Calculated properties

hydroxylated monoclinic HfO2(-111), with 2.3 terminal OH and 2.3 bridging OH per nm², reaction MoCl5 → MoCl4* + Cl*, 1.31 nm² cell, gas at 10 Pa
functional: transition-state theory on ωB97M-V//r2SCAN+rVV10
remark: r2SCAN+rVV10 missed its lab check on sticking probabilities; a higher saddle may lie on the way; an unconfirmed saddle; from a constrained structure, not a true saddle; includes a rearrangement of the surface; other bonds change too; the saddle covers only part of the step; the saddle may be that of another motion
Arrhenius activation energy E_a with the adsorbed state as initial state, T = 250 °C: 0.22 eV
log10[k(250 °C)/s⁻¹] for the adsorbed precursor state reacting: 10.5
log10 of the one-way (forward) rate per site in s⁻¹ at 250 °C, with no reverse reaction: 4.1

Ru (0001), bare, (2,4-dimethylpentadienyl)(ethylcyclopentadienyl)ruthenium adsorbed on a full inhibitor layer of ethanol (bound by EtOH → C2H5O* + ½ H2; 5.7 per nm²), 1.57 nm² cell
functional: rev-vdW-DF2//r2SCAN+rVV10
remark: not checked against measurements
adsorption energy of the intact molecule, negative when bound: -0.53 eV

Si(100)-(2×1), with one H on each dimer atom, carrying the product of Ru(dmbd)(CO)3 → Ru(dmbd)(CO)2* + CO, reaction Ru(dmbd)(CO)2* + H2 → RuH(CO)2(dmbd·H)* (and then RuC8H12O2 leaves to the gas), 1.18 nm² cell, gas at 10 Pa
functional: transition-state theory on HSE06-D3(BJ)//r2SCAN+rVV10
remark: not checked against measurements; an approximate top, which may be no true saddle; an upper limit
log10 of the net rate per site in s⁻¹ at 150 °C, for this reaction in the absence of competing ones: -11.9
log10 of the net rate per site in s⁻¹ at 250 °C, for this reaction in the absence of competing ones: -8.7
log10 of the net rate per site in s⁻¹ at 350 °C, for this reaction in the absence of competing ones: -6.4
log10 of the net rate per site in s⁻¹ at 450 °C, for this reaction in the absence of competing ones: -4.8

ZnO(0001) (wurtzite, hydroxylated, bridging OH 5.6/nm²), reaction Ru(EtCp)2 → Ru(EtCp)* + EtCp* (Ru(EtCp)2 = bis(ethylcyclopentadienyl)ruthenium) at a full inhibitor layer of butanethiol (bound by BuSH + OH* → C4H9S* + H2O; 5.5 per nm²), 1.44 nm² cell
functional: rev-vdW-DF2//r2SCAN+rVV10
remark: not checked against measurements; from a constrained structure, not a true saddle; the polar slab has an unscreened field
energy of the transition state with respect to the separated reactants: 9.89 eV
E_a from the adsorbed state: 10.32 eV
TS energy on the inhibited surface relative to that on the uninhibited surface, each at its best site: 9.11 eV

clean (100) surface of TiN, reaction Ru(EtCp)2 → C14H17Ru* + H* (by C-H scission, on the surface's metal atoms; Ru(EtCp)2 = bis(ethylcyclopentadienyl)ruthenium) at a full inhibitor layer of CF3C2H4SH (bound by CF3C2H4SH → C3H4SF3* + ½ H2; 5.6 per nm²), 1.78 nm² cell
functional: r2SCAN+rVV10
remark: not checked against measurements; from a constrained structure, not a true saddle
energy of the transition state with respect to the separated reactants: 5.86 eV
E_a from the adsorbed state: 6.56 eV
TS energy on the inhibited surface relative to that on the uninhibited surface, each at its best site: 5.54 eV

methyl-functionalized amorphous SiO₂ (model of SiOCH) with 2.8 Si-CH₃/nm² and 1.4 OH/nm², reaction [C7H18NO2Si]* + Ru(tmm)(CO)3 → [C7H18NO2Si]Ru(tmm)(CO)2* + CO (Ru(tmm)(CO)3 = tricarbonyl(trimethylenemethane)ruthenium) at a full inhibitor layer of (3-aminopropyl)triethoxysilane (bound by APTES + H* → SiC7H18NO2* + C2H6O; 0.7 per nm²), 1.45 nm² cell, gas at 10 Pa
functional: transition-state theory on HSE06-D3(BJ)//r2SCAN+rVV10
remark: not checked against measurements; one patch of a glass that a learned potential made; the slab may have a lower form; with estimated vibrations
E_a for desorption of the gaseous product (Arrhenius, 250 °C): 0.17 eV
log10(k_des/s⁻¹) of the gaseous product at 250 °C: 12.3

a-Al₂O₃ slab with 7.2 surface OH per nm², reaction [C8H18O3P]* + Mo(CO)6 → [C8H18O3P]Mo(CO)5* + CO at a full inhibitor layer of octylphosphonic acid (bound by OctPO3H2 → OctPO3H2*; 4.5 per nm²), less one molecule per cell,, 1.11 nm² cell
functional: ωB97M-V//r2SCAN+rVV10
remark: not checked against measurements; one patch of a glass that a learned potential made; the reference layer relaxed to a lower form; the slab has a lower form
energy of the transition state with respect to the separated reactants: 0.89 eV
E_a from the adsorbed state: 1.58 eV
E(adsorbed products) − E(separated reactants): 0.67 eV
reaction energy to the fully separated products, referenced to the separated reactants: 0.04 eV

W (110), bare, reaction Hf(MeCp)2Me(OMe) → C14H19HfO* + H* (by C-H scission; Hf(MeCp)2Me(OMe) = methoxo(methyl)bis(methylcyclopentadienyl)hafnium) at a full inhibitor layer of butanethiol (bound by BuSH → C4H9S* + ½ H2; 6.1 per nm²), 1.48 nm² cell
functional: r2SCAN+rVV10
remark: not checked against measurements; from a constrained structure, not a true saddle
energy of the transition state with respect to the separated reactants: 6.84 eV
E_a from the adsorbed state: 7.41 eV
TS energy on the inhibited surface relative to that on the uninhibited surface, each at its best site: 9.78 eV

molybdenum (110) surface with an ordered (2×1) oxygen adlayer in three-fold hollows at half-monolayer coverage, reaction MoO2Cl2 → MoO2Cl* + Cl* at a full inhibitor layer of butanethiol (bound by BuSH → C4H9S* + ½ H2; 5.0 per nm²), 1.82 nm² cell
functional: rev-vdW-DF2//r2SCAN+rVV10
remark: not checked against measurements; the inhibitors move aside, over an unknown barrier
E(adsorbed products) − E(separated reactants): 0.22 eV

bare Cu(111), reaction HfI4 → HfI3* + I* at a full inhibitor layer of butylphosphonic acid (bound by BuPO3H2 → PC4H10O3* + ½ H2; 5.4 per nm²), less one molecule per cell,, 1.48 nm² cell, gas at 10 Pa
functional: transition-state theory on r2SCAN+rVV10
remark: not checked against measurements; a lower path may exist; from a constrained structure, not a true saddle; the inhibitors move aside, over an unknown barrier; the reference layer relaxed to a lower form; the top may be a constrained point on the way into the layer; with estimated vibrations
log₁₀ of the Arrhenius prefactor for the surface reaction starting from the adsorbed state, in s⁻¹, at 250 °C: 12.1
log10[k(250 °C)/s⁻¹] for the adsorbed precursor state reacting: -8.4

disordered RuO2 layer on Ru(0001), with 3.8 OH per nm² (a model of ruthenium's native oxide), reaction O-H* + Ru(tmm)(CO)3 → O-Ru(CO)3(tmm·H)* (Ru(tmm)(CO)3 = tricarbonyl(trimethylenemethane)ruthenium) at a full inhibitor layer of acetylacetone (enol) (bound by Hacac + OH* → C5H7O2* + H2O; 2.5 per nm²), less one molecule per cell,, 1.57 nm² cell
functional: rev-vdW-DF2//r2SCAN+rVV10
remark: not checked against measurements; from a constrained structure, not a true saddle; its electronic state is in doubt; one patch of a glass that a learned potential made; the true top may be higher
energy of the transition state with respect to the separated reactants: 0.46 eV
TS energy on the inhibited surface relative to that on the uninhibited surface, each at its best site: 0.36 eV

Si₀.₅Ge₀.₅(100)-(2×1):H (1 H per dimer atom), reaction Ge-H* + GeCl4 → Ge-GeCl3* + HCl, 1.22 nm² cell
functional: r2SCAN+rVV10
remark: not checked against measurements; one random arrangement of the alloy
reaction energy to the fully separated products, referenced to the separated reactants: -0.42 eV

Cu2O(100) with 5.6 bridging OH per nm² (a model of copper's native oxide), carrying the product of Ru(cymene)(chd) → C16H21Ru* + H* (by C-H scission, and then H2O leaves to the gas, taking the surface's OH with it), H2 adsorbed, 1.43 nm² cell
functional: rev-vdW-DF2//r2SCAN+rVV10
remark: not checked against measurements; the precursor's own reaction is doubtful
adsorption energy of the intact molecule, negative when bound: -0.10 eV